Simulation summary

compound, space group, system, theory, remark, result
β-trisilicon tetranitride, -, "neutral nitrogen vacancy defect (Vac_N) (site 2 of 2), cell size N_atoms = 42", HSE06, -, net magnetic moment of the simulation cell (spin only) 1 μB; maximum spin magnetic moment on a single atom 0.150 μB
Hg2MnReO6, Fm-3m, -, optB88-vdW, not the ground state, density of states within about 0.4 eV of the Fermi energy 0.407 states/eV per atom; spin polarization ratio near the Fermi energy 32.44 %; maximum spin magnetic moment on a single atom 3.679 μB